Calculated properties

[r2SCAN ΔSCF on r2SCAN+rVV10 geometries] α-cristobalite SiO2(101) slab with single (Q3) silanols at a coverage of 4.9 nm⁻², C atom (in CH3; bonded to 3 H, and to O of the surface) of reacted CH2 (turned into CH3 (with H from the slab, on O)), surface coverage 0.61 nm⁻² (remark: its lab check passed, but had no case like this; other products may be lower): E_B(C 1s) (adsorbate-free surface E_vac = 0, calibrated to one experimental line) = 292.38 eV